Computed values

Task: estimate the r²SCAN+rVV10 result for the band of the O-H stretch of OH bonded to Ga (one mode per cell) at the reacting site after the step O-H* + O-AlMe2* → (O)2AlMe* + CH4 (earlier: AlMe3 monomer binds at O-H and loses Me as CH4) on OH-terminated amorphous InGaZnO$_4$ (6.9 OH nm⁻²) (1.2 nm² per periodic cell) (remark: one small patch, and a learned potential made the glass; noisy force constants; the product may have lower forms).
Answer: Cartesian force constant between the bond's two atoms (along the bond) 50.1 eV/Å²